First-principles data

| Crystal | Space group | Functional | Theoretical min. direct gap [eV] |
|---|---|---|---|
| Cl6 Ir1 Mn1 | C2 | HSE06 | 0.35 |